DFT results

InAl4P2N3 (R3m, No. 160) was studied in GGA-PBEsol, where its formation energy equals -0.60 eV/atom. Y2SiS (P4/mmm) was studied in TM, where its formation energy equals -1.54 eV/atom. SrCu3 (R-3m, No. 166) was studied in DFT-LDA, where its formation energy equals -0.05 eV/atom. Sc2O3 (R-3c) was studied in HSE, where its formation energy equals -3.72 eV/atom. In the lab, Sc2O3 (Ia-3) shows a formation enthalpy of -1906.7 kJ/mol, or -3.9523 eV/atom (298 K). Within GGA-PBEsol, Co2FeCu7 (Pm, No. 6) is found to have a formation energy of 0.07 eV/atom. Within GGA-PBEsol, ordered ZnSi0.5Ge0.5N2 (Pc, No. 7) is found to have a formation energy of -0.60 eV/atom. Within r2SCAN+SOC, ScInZr2C4 (Cmmm, No. 65) is found to have a formation energy of -0.21 eV/atom. Within GGA-PBEsol, CsMgAgTe2 (I-4m2) is found to have a formation energy of -0.78 eV/atom.